SnLaP2 [P4/mmm]
functional: SCAN
remark: doubtful: the cell and its end members may not have kept one structure
mixing energy relative to SnP and LaP in the Fm-3m structure: 145.3 meV atom⁻¹